Crystal  System  Method  Remark  log10 γ (γ = reaction probability per collision) at 250 °C
a-Si₃N₄ surface bearing 4.3 NH₂ groups and 4.3 NH groups per nm²  reaction RuO4 → RuO4* (in which the surface's Si-N bond parts), 1.16 nm² cell, gas at 10 Pa  transition-state theory on rev-vdW-DF2//r²SCAN+rVV10  this method missed its lab check on sticking probabilities; an unconfirmed saddle; its edge-sharing tetrahedra may be unusually reactive; one patch of a glass that a learned potential made; the slab has a lower form; with estimated vibrations  -9.0